DFT results

Calculations on an O atom (neighbours Ga at 1.83 Å (which has 5 O), Zn at 2.03 Å (4 O), In at 2.14 Å (6 O), In at 2.25 Å (5 O); 3.19 Å from the defect) at an O vacancy (charge 0; the missing O was bonded to 2 In and 1 Ga; nearest metals Ga at 1.6 Å, In at 1.8 Å, In at 2.4 Å, Ga at 3.3 Å and Zn at 3.4 Å) in amorphous InGaZnO4 (cooled at 3 K/ps) with LAK on r²SCAN geometries (remark: such values missed their lab check; a learned potential made the glass) yield a nuclear quadrupole coupling constant C_Q of ¹⁷O of -2.48 MHz and an EFG asymmetry parameter η of 0.61.